| Formula | Symmetry | Theory | Calculated band gap [eV] |
|---|---|---|---|
| TlPuSn2I8 | P2/m | r²SCAN+U | 1.1 |